formula  method  remark  result
Hf₃Si₂(110)/MoO₃(100)  r2SCAN+rVV10  -  closest atomic contact across the interface 2.02 Å; interface dipole -2.32 eV
NbO(100)/NdHg(100)  r2SCAN+rVV10  -  interfacial work of separation 2.22 J m⁻²; closest atomic contact across the interface 2.60 Å; work function of NbO minus that of NdHg 0.20 eV
ScSi(001)/NaHF₂(011̄2)  r2SCAN+rVV10  this method failed a lab check: work of separation  interfacial work of separation 0.78 J m⁻²
Ca on GaAs(001)  r²SCAN  -  interface energy per unit area -3.76 J m⁻²
TiB₂(101̄1)/cubic CdSe(110)  r2SCAN+rVV10  -  closest atomic contact across the interface 2.06 Å; interface dipole 0.17 eV
FeGe on AlN(0001)  r2SCAN with HSE06 band edges  this method failed its lab check  electron barrier height 2.10 eV; hole barrier height 3.51 eV
NiAs(101̄0)/cubic CdSe(110)  r2SCAN+rVV10  -  closest atomic contact across the interface 2.46 Å; interface dipole 0.18 eV
OsW/amorphous Al₂O₃ stack  r2SCAN with HSE06 band edges  a learned potential made the glass; doubtful  hole barrier height 4.093 eV